r2SCAN+rVV10 run on amorphous SiO2 with 4.1 OH per nm², band of the O-H stretch of hydrogen-bonded OH bonded to Si (one mode per cell) at the reacting site after the step O-H* + O-Si(nPr)Cl2* → (O)2Si(nPr)Cl* + HCl (earlier: Si(nPr)Cl3 binds at O-H and loses Cl as HCl), 1.5 nm² cell (remark: such values missed their lab check in r2SCAN+rVV10; one small patch, and a learned potential made the glass; the product may have lower forms) finished: harmonic frequency = 3656 cm⁻¹, harmonic frequency ω of the deuterated analog (D for H) = 2663 cm⁻¹